HfNiSi (F-43m) by PBEsol => volume per atom 16 Å^3/atom
ordered Mg$_{0.8}$Zn$_{0.2}$O (Immm, No. 71) by r2SCAN => volume per atom 9 Å^3/atom
WNbTa$_4$CN$_5$ (Pm, No. 6) by PBEsol => volume per atom 11 Å^3/atom
BiAg$_3$Se$_3$ (R3c, No. 161) by PBE => volume per atom 26 Å^3/atom